First-principles data

DFT-LDA predicts that In₂S₂Se₃Zn₂ [P-3m1] has a volume of 22 Å3/atom.

DFT (PBEsol) gives Ca₂Sb₂Sr₂Te [I4/mmm] a volume of 38 Å3/atom.

DFT (PBEsol) predicts that Bi8Te3 [R-3m] (at 4 GPa) has a volume of 31 Å3/atom.

OFR2 predicts that CoIr₃ [Pm-3m] has a volume of 13 Å3/atom.